Simulation summary

surface reaction cyclo[C(CHCH)CHCHCHCH](ads) → cyclo[C(CHC)CHCHCHCH](ads) + H(ads) on Ru(101̄1) | rev-vdW-DF2 | C-H distance in the transition state (breaking bond) 1.61 Å | magnitude of the transition state's imaginary frequency (rigid slab) 852 cm-1 | net Bader charge on the adsorbate in the transition state -0.86 e | zero-point correction to the forward barrier -0.13 eV
gas-phase reaction WOI3 → WI3 + O | r2SCAN-D4//PBE0-D3(BJ) (remark: not checked against measurements) | reaction enthalpy at 298 K 699.5 kJ/mol